DFT results

We ran DFT (LDA) on the GeO₄Sn(010) surface [Cmmm] (10.0 Å thick film) and found that its ionization energy is 7.35 eV. We ran DFT (LDA) on the (100) face of Co-Al compound Co₃Al₈ [C2/m] (8.1 Å thick film) and found that its mean distance to the nearest neighbour is 2.390 Å, its distance between the film's outermost nuclei is 7.554 Å and its shortest distance between two atoms is 2.341 Å. When BaO₆SnSrTi [Pmm2] is calculated with rigid-ion Morse (force field) (remark: doubtful), the volume is 13.1 Å³/atom. We ran PBE+D3(BJ) on V substituting for Sn (next to 3 S and 3 Se) in Sn2S3Se [P3m1] (1 in 8) and found that its substitution energy is -0.48 eV.